Calculated properties

MEAM (force field) gives Co3Cu4 (R-3m, rhombohedral) a shear modulus (Hill average) of 63.41 GPa, a Young's modulus (Hill average) of 170.9 GPa, an elastic constant C11 of 289.7 GPa, an elastic constant C12 of 139.6 GPa, an elastic constant C13 of 135.8 GPa and an elastic constant C33 of 278.4 GPa.
PBEsol predicts that Cs2PtI6 (Fm-3m) (-2.4% biaxial strain in the (001) plane) has an energy relative to the unstrained cell of 2.943 meV/atom and a mean in-plane stress, positive in tension of -0.536 GPa.